Simulation summary

1. SnGe12Si3 (P3m1): LDA calculated energy gap between occupied and unoccupied states 0.000 eV
2. cesium gadolinium sulfide (CsGdS2) (P63/mmc), Bi atom occupying a S lattice site, 1/16 substitution: PBEsol calculated energy gap between occupied and unoccupied states 0.000 eV
3. ordered In0.875Al0.125P (Fmm2), neutral P antisite on the In site (site 1 of 3), 32-site supercell: DSH (remark: doubtful: the moment doesn't fit the electron count, so bands are partly filled on this k-mesh) calculated energy gap between occupied and unoccupied states 0.000 eV, M_tot per cell 1 μB, maximum local spin moment 0.102 μB
4. CuI2O6 (P21/m), neutral Cu interstitial, 36-atom cell: DD-RSH-CAM calculated energy gap between occupied and unoccupied states 2.185 eV, M_tot per cell 3 μB, maximum local spin moment 0.895 μB
5. Cd2La2PSbO2 (P4mm), Sn atom occupying a Sb lattice site, 1/4 substitution: PBEsol calculated energy gap between occupied and unoccupied states 0.000 eV
6. Ge11Si (R3), neutral vacant Ge site (site 6 of 7), 48-site supercell: HSE06 calculated energy gap between occupied and unoccupied states 0.000 eV
7. Cu3AsS4 (Pmn21), Sb substituting for S (site 2 of 3), 1 in 16: optB86b-vdW calculated energy gap between occupied and unoccupied states 0.000 eV
8. indium arsenide (InAs) (P42/mnm), neutral In self-interstitial, 32-site supercell: PBEsol calculated energy gap between occupied and unoccupied states 0.000 eV